Computed values

C22H16Cd2N6O8 (P-1)
functional: r2SCAN+rVV10 shifted to the HSE06 gap
principal refractive index at 589 nm (37° from b): 1.67
principal refractive index at 589 nm (53° from b): 1.83
refractive index at 589 nm for light polarized at 32° to a: 2.10

V4AlGeC2 (P-6m2)
functional: r²SCAN
Bader partial charge averaged over V sites: 1.16 e
Bader partial charge averaged over Al sites: -0.29 e
Bader partial charge averaged over Ge sites: -0.78 e
Bader partial charge averaged over C sites: -1.78 e

Na3Cr3SiS8 (R-3m)
functional: r²SCAN
θCW: -11 K

Rb3Ag2HP4O14 (P-1)
functional: r2SCAN shifted to the HSE06 gap
principal refractive index at 589 nm (44° from b): 1.59
n at 589 nm along the indicatrix axis 31° from the crystallographic c axis: 1.72
refractive index n along [100] at λ = 589 nm: 2.89